Calculated properties

CH3CH(CH3)CH2CH(CH3)CH3* dissociation to CH3CH(CH3)CH2C(CH3)CH3* + H* at the (0001) surface of ruthenium by RPBE//rev-vdW-DF2 (remark: the reactant is unbound in this method, so this means little) -> transition-state energy relative to the adsorbed reactant 1.28 eV
CH3N(CH)CH3* dissociation to CH3N(CH)CH2* + H* at the (111) surface of copper by rev-vdW-DF2 (remark: this method missed its lab check) -> transition-state energy relative to the adsorbed reactant 1.02 eV
the reaction cyclo[CH(CH2CH3)CH2CH2CH2CH2CH2]* → cyclo[C(CH2CH3)CH2CH2CH2CH2CH2]* + H* on Mo(110) by r²SCAN+rVV10//rev-vdW-DF2 (remark: the same calculation in rev-vdW-DF2 missed its lab check) -> transition-state energy relative to the adsorbed reactant 0.99 eV, transition-state energy relative to the gas-phase reactant 0.02 eV
MoO2(NH)* → MoO2* + NH* on the Mo/N-terminated β-Mo2N(001) surface by RPBE//rev-vdW-DF2 -> transition-state energy relative to the adsorbed reactant 1.04 eV
F atom transfer from adsorbed SiCl3F to the Si-terminated NiSi2(111) surface, leaving SiCl3* by r²SCAN+rVV10//rev-vdW-DF2 (remark: the same calculation in rev-vdW-DF2 missed its lab check; only an estimate, as no saddle converged) -> transition-state energy relative to the adsorbed reactant 0.89 eV, transition-state energy relative to the gas-phase reactant 0.48 eV
Al–F bond cleavage (Al(N(CH3)2)3F* → Al(N(CH3)2)3* + F*) on the Al/Rh termination of RhAl(110) by rev-vdW-DF2 (remark: this method missed its lab check) -> transition-state energy relative to the adsorbed reactant 0.94 eV
the reaction CNH* → NH* + C* on Si/Ti-terminated C54-TiSi2(131) (axes a < b < c) by rev-vdW-DF2 (remark: this method missed its lab check) -> transition-state energy relative to the adsorbed reactant 1.24 eV
the reaction AlH(CH3)2Cl* → Al(CH3)2Cl* + H* on Al-terminated RuAl(100) by r²SCAN+rVV10//rev-vdW-DF2 (remark: the same calculation in rev-vdW-DF2 missed its lab check) -> transition-state energy relative to the adsorbed reactant 0.82 eV
the reaction BF* → B* + F* on Ir(111) by RPBE//rev-vdW-DF2 -> transition-state energy relative to the adsorbed reactant 2.81 eV
CFO* dissociation to CF* + O* at the (111) surface of rhodium by RPBE//rev-vdW-DF2 -> transition-state energy relative to the adsorbed reactant 1.70 eV
the reaction AlH3(N(CH3)3)* → AlH3* + N(CH3)3* on Al/Ir-terminated IrAl(110) by RPBE//rev-vdW-DF2 (remark: it probably has a faster way to split) -> transition-state energy relative to the adsorbed reactant 0.71 eV, transition-state energy relative to the gas-phase reactant -2.04 eV
reaction HCl* → Cl* + H* on Si-terminated tetragonal MoSi2(112) precovered with 4.8 Cl per nm², A = 1.24 nm² by RPBE//rev-vdW-DF2 (remark: the surface itself rearranges; the layer rearranges into a higher form than its reference, and a lower one may exist; the reactant is unbound in this method, so this means little) -> transition-state energy relative to the adsorbed reactant 0.78 eV
surface dissociation step SiH2I2* + * → SiHI2* + H* on Co/Si-terminated CoSi(100) by rev-vdW-DF2 (remark: this method missed its lab check; an adsorbate has partly split; it probably has a faster way to split; an earlier saddle may be higher) -> transition-state energy relative to the adsorbed reactant 0.61 eV
reaction Co(acac)* → Co* + acac* on Al/Co-terminated CoAl(110), acac: acetylacetonate by rev-vdW-DF2 (remark: this method missed its lab check; the program warned about an electronic state; DFT didn't follow the whole path) -> transition-state energy relative to the adsorbed reactant 0.97 eV
H atom transfer from adsorbed CNH to the Al-terminated Al3Ti(110) surface, leaving CN* by RPBE//rev-vdW-DF2 -> transition-state energy relative to the adsorbed reactant 1.19 eV
SiH2Cl* dissociation to SiH2* + Cl* at the (111) surface of nickel by optB88-vdW//rev-vdW-DF2 (remark: the same calculation in rev-vdW-DF2 missed its lab check) -> transition-state energy relative to the adsorbed reactant 0.22 eV